DFT results

* Ga3Al3P4As2 in P3m1, neutral P vacancy (site 1 of 4), 48-atom cell, from the pure elements: MACE-MPA-0 (machine-learned potential) defect formation energy 2.8 eV
* MnSnSe<sub>4</sub> in C2/m, neutral V<sub>Se</sub> (next to 2 Mn and 1 Sn), 36-atom supercell, referenced to the pure elements: BEEF-vdW (remark: doubtful: it includes the strain energy of another functional's geometry) defect formation energy 0.7 eV
* LaFeAl<sub>11</sub> in P-1, neutral V<sub>Al</sub> (next to 10 Al), 26-atom supercell, referenced to the pure elements: DFT-HSE06 (remark: doubtful: it includes the strain energy of another functional's geometry) defect formation energy 0.1 eV
* Li<sub>2</sub>SrAsH in Cmcm, neutral V<sub>H</sub>, 40-atom supercell, referenced to the pure elements: DFT-PBEsol defect formation energy 1.2 eV
* FeCoAl in P3m1, neutral V<sub>Fe</sub> (14-fold site), 36-atom supercell, referenced to the pure elements: DFT-HSE06 (remark: doubtful: it includes the strain energy of another functional's geometry) defect formation energy 0.1 eV
* CaInO2Cl in C2/m, neutral Cl vacancy, 30-atom cell, from the pure elements: r2SCAN+rVV10 defect formation energy 4.8 eV
* Pt2Au13 in P-1, neutral Pt vacancy, 30-atom cell, Au-rich: PET-OMAD-S (machine-learned potential) defect formation energy 0.6 eV
* CdZn2Se3 in I-4m2, neutral Zn interstitial, 30-atom cell, from the pure elements: DFT-r2SCAN defect formation energy 2.6 eV
* MgHg<sub>2</sub>Zn<sub>2</sub>S<sub>5</sub> in R3m, neutral V<sub>S</sub> (site 1 of 5), 30-atom supercell, referenced to the pure elements: DFT-HSE06 defect formation energy 2.3 eV
* CaPt<sub>2</sub>B<sub>2</sub>C in I4/mmm, neutral V<sub>C</sub>, 30-atom supercell, referenced to the pure elements: DFT-r2SCAN defect formation energy 1.1 eV
* Sr2Pd4GeAs3 in P-4m2, neutral Pd vacancy (site 3 of 3), 30-atom cell, from the pure elements: r2SCAN+rVV10 (remark: doubtful: it includes the strain energy of another functional's geometry) defect formation energy 1.4 eV
* SnGe<sub>2</sub>Si<sub>3</sub>N<sub>8</sub> in Pm, neutral V<sub>N</sub> (site 6 of 8), 28-atom supercell, referenced to the pure elements: MACE-MPA-0 (machine-learned potential) defect formation energy 2.6 eV